Computed values

compound; system; method; remark; result
reaction Mo((CH3)3CN)2(N(CH3)2)2* → Mo((CH3)3CN)(N(CH3)2)2* + (CH3)3CN* on Mo(110) precovered with 4.6 H per nm²; simulation cell of 1.75 nm² in the surface plane; RPBE//rev-vdW-DF2; -; "activation barrier from the adsorbed reactant 0.31 eV; energy of the transition state relative to the gas-phase reactant -0.01 eV; energy of the transition state less that on the clean surface, both relative to the gas 0.21 eV"
MoOCl₄* → MoCl₄* + O* on the Si-terminated tetragonal MoSi₂(112) surface; -; RPBE//rev-vdW-DF2; "the surface itself rearranges; an earlier saddle may be higher; it probably has a faster way to split; only an estimate, as no saddle converged; further bonds break past the saddle"; "activation barrier from the adsorbed reactant 0.64 eV; energy of the transition state relative to the gas-phase reactant -0.91 eV"
the reaction IrO(hfac)* → IrO* + hfac* on Ir(211); hfac: hexafluoroacetylacetonate; RPBE//rev-vdW-DF2; the saddle is mainly another motion than the bond's breaking; activation barrier from the adsorbed reactant 0.42 eV
the reaction CH3CH2C* → CH3CHC* + H* on Si-terminated IrSi(011) (axes b < a < c); -; rev-vdW-DF2; this method missed its lab check; activation barrier from the adsorbed reactant 0.97 eV
the reaction MoCp2(NH)* → MoCp2* + NH* on Mo/N-terminated β-Mo2N(001); -; rev-vdW-DF2; "this method missed its lab check; the program warned about an electronic state; the barrier may be far too high, as the path may not begin at the reactant's lowest pose"; activation barrier from the adsorbed reactant 0.63 eV
the reaction PF2* → PF* + F* on Rh(211); -; r²SCAN+rVV10//rev-vdW-DF2; "the same calculation in rev-vdW-DF2 missed its lab check; the slab's lower magnetic state isn't used"; activation barrier from the adsorbed reactant 0.29 eV
the reaction CHNCC* → CCNC* + H* on Al/Co-terminated CoAl(110); -; RPBE//rev-vdW-DF2; the program warned about an electronic state; activation barrier from the adsorbed reactant 0.52 eV
reaction TiCp2* → Ti(cyclo[CCHCHCHCH])(Cp)* + H* on Al-terminated Al3Ti(110); -; RPBE//rev-vdW-DF2; "a bond is so stretched that an adsorbate may be little more than its pieces; the barrier may be too low, as DFT didn't follow the whole path"; activation barrier from the adsorbed reactant 0.92 eV
dissociation of adsorbed CHNH₂ into adsorbed CHNH and H on Pt(111); -; RPBE//rev-vdW-DF2; -; activation barrier from the adsorbed reactant 1.02 eV
dissociation of adsorbed CHOH into adsorbed COH and H on W(110); -; r²SCAN+rVV10//rev-vdW-DF2; the same calculation in rev-vdW-DF2 missed its lab check; activation barrier from the adsorbed reactant 0.15 eV
surface reaction CH₃OH* → CH₂OH* + H* on the Al-terminated γ-TiAl(110) surface; -; rev-vdW-DF2; this method missed its lab check; "activation barrier from the adsorbed reactant 1.61 eV; energy of the transition state relative to the gas-phase reactant 0.90 eV"
cleavage of chlorine from surface-bound SiCl₂OH, with SiClOH and Cl both staying adsorbed, on Mo₃Si(110) terminated by silicon; -; RPBE//rev-vdW-DF2; -; activation barrier from the adsorbed reactant 0.33 eV